DFT-LDA gives triclinic Ga3P3Te4Se2 [P-1] a formation energy of 0.0 eV/atom.
r2SCAN meta-GGA gives K2TeBr4I2 [I4/mmm] a density of 3.784 g/cm³, a mean distance to the nearest neighbour of 3.018 Å, a lattice constant a of 7.716 Å, a lattice constant c of 11.49 Å and a mean distance from K to its 12 nearest neighbours of 3.927 Å.